Simulation summary

Q: What does DFT (r2SCAN) give for Sr4N2IF [R-3m]?
A: The magnetic moment per atom is 0.00 μB per atom.

Task: estimate the rev-vdW-DF2 result for SbTeI [C2/m].
Answer: magnetic moment per atom 0.00 μB per atom

Task: estimate the DFT (r2SCAN) result for Rh$_{6}$LiB$_{4}$ [P-6m2, #187].
Answer: magnetic moment per atom 0.00 μB per atom

Q: What does r2SCAN+D4 give for GeS [C2/m, #12]?
A: The magnetic moment per atom is 0.00 μB per atom.